DFT results

We ran r²SCAN+D3(BJ) on TaHfTeSSe2 (space group C2/m) and found that its volume is 24.5 Å³ per atom.
When cubic barium difluoride is calculated with HSE06, the lattice constant a is 6.207 Å, the density is 4.869 g/cm³, the mean distance to the nearest neighbour is 2.688 Å and the shortest distance between two atoms is 2.688 Å. In the lab, it shows a = 6.197 Å (X-ray powder diffraction standard) and a density of 4.88 g/cm³ (single crystal).